Simulation summary

a free-standing (101) film of 6 cation layers cut from tetragonal (P42/nmc) Hf0.5Zr0.5O2, indexed on a 3.6 × 3.6 × 5.2 Å cell, Hf and Zr in alternate planes, bare, doped with 1 Mg for Hf and 1 O vacancy per 45 Å² cell, dopants in the outermost cation layer by one-shot HSE06 on r2SCAN+rVV10 orbitals and geometries (remark: not checked against measurements; the doped film is only metastable) -> Mg incorporation energy from rock salt MgO with monoclinic HfO2 formed -0.111 eV per Mg